Calculated properties

At the ωB97M-V//ωB97X-D3(BJ) level, the gas-phase dissociative electron attachment e⁻ + MgCl(OMe) → MgCl + OCH3⁻ (remark: not checked against measurements) shows a thermochemical threshold at 0 K of 2.57 eV.
At the r2SCAN-D4//ωB97X-D3(BJ) level, the gas-phase dissociative electron attachment e⁻ + RuF(CO)3 → RuF(CO)2⁻ + CO (remark: not checked against measurements) shows a thermochemical threshold at 0 K of -1.38 eV.
According to PBE0-D3(BJ)//ωB97X-D3(BJ), electron ionization of gaseous PtBr(CO)2 with neutral loss of PtBr(CO) to leave CO⁺ and 2 free electrons (remark: not checked against measurements) has a thermochemical threshold at 0 K of 15.17 eV.
At the PBE0-D3(BJ)//ωB97X-D3(BJ) level, the formation of the PH3⁺/BCl⁻ ion pair in electron collisions with free BCl(PH3) molecules (remark: not checked against measurements; a ground state's spin is unsure; the neutral has a lower form) shows a thermochemical threshold at 0 K of 9.70 eV.
At the ωB97M-V//ωB97X-D3(BJ) level, the gas-phase dissociative electron attachment e⁻ + NbF4Cl → NbF3Cl + F⁻ (remark: not checked against measurements) shows a thermochemical threshold at 0 K of 1.70 eV.
At the B2GP-PLYP-D3(BJ)//ωB97X-D3(BJ) level, the gas-phase dissociative ionization e⁻ + C2F3Br → CFBrCF + F⁺ + 2 e⁻ (parent molecule: bromotrifluoroethylene) (remark: this method's mean absolute error is over its lab check's limit) shows a thermochemical threshold at 0 K of 22.72 eV.
According to CCSD(T)//ωB97X-D3(BJ), the reaction CBrI(g) + e⁻ → CI⁻(g) + Br(g) (remark: not checked against measurements) has a thermochemical threshold at 0 K of 0.97 eV.
According to r2SCAN-D4//ωB97X-D3(BJ), the gas-phase electron-impact dissociative ionization SiH3(NSi2H6) + e⁻ → NSi2H6⁺ (rearranged) + SiH3 + 2e⁻ (remark: not checked against measurements) has a thermochemical threshold at 0 K of 10.31 eV.
At the r2SCAN-D4//ωB97X-D3(BJ) level, the gas-phase EI fragmentation GeH2Br + e⁻ → [GeHBr]⁺ + H + 2e⁻ (remark: not checked against measurements) shows a thermochemical threshold at 0 K of 11.11 eV.
According to ωB97M-V//ωB97X-D3(BJ), the gas-phase dissociative electron attachment e⁻ + InH2(NMe2) → InH(NMe2)⁻ + H (remark: not checked against measurements) has a thermochemical threshold at 0 K of 1.43 eV.
According to PBE0-D3(BJ)//ωB97X-D3(BJ), the gas-phase dissociative electron attachment e⁻ + RhF → Rh⁻ + F (remark: not checked against measurements; an atom's spin-orbit lowering may be too small) has a thermochemical threshold at 0 K of 2.94 eV.
At the r2SCAN-D4//ωB97X-D3(BJ) level, the gas-phase dissociative ionization e⁻ + Si(NMe2)(OMe) → Si(NMe2) + OCH3⁺ (rearranged) + 2 e⁻ (remark: not checked against measurements) shows a thermochemical threshold at 0 K of 11.74 eV.
At the PBE0-D3(BJ)//ωB97X-D3(BJ) level, the gas-phase dissociative electron attachment e⁻ + CuCp(thf) → CuCp⁻ + THF (thf: tetrahydrofuran) (remark: not checked against measurements; a structure keeps a stray imaginary mode) shows a thermochemical threshold at 0 K of 0.21 eV.
At the r2SCAN-D4//ωB97X-D3(BJ) level, the gas-phase dissociative electron attachment e⁻ + WH2Cl3 → WHCl3⁻ + H (remark: not checked against measurements; a structure keeps a stray imaginary mode) shows a thermochemical threshold at 0 K of 0.49 eV.
At the r2SCAN-D4//ωB97X-D3(BJ) level, the gas-phase dissociative ionization e⁻ + CH2ClI → CH2Cl + I⁺ + 2 e⁻ shows a thermochemical threshold at 0 K of 12.32 eV.
At the PBE0-D3(BJ)//ωB97X-D3(BJ) level, the gas-phase dissociative electron attachment e⁻ + Ti(NHMe)(OMe)3 → Ti(NHMe)(OMe)2 + OCH3⁻ (remark: not checked against measurements) shows a thermochemical threshold at 0 K of 2.52 eV.